When monazite-type CaSO4 is calculated with r²SCAN+rVV10, the D_calc is 3.23 g/cm3, the energy above the lowest-energy combination of other phases is 7 meV per atom and the cohesive energy (E_coh) is 5.22 eV per atom. Experiment gives CaSO4 (Cmcm) a cohesive energy of 2887.8 kJ/mol (298 K, enthalpy of atomisation at 298.15 K). Experiment gives CaSO4 (anhydrite, Cmcm) a density of 2.93 g/cm³.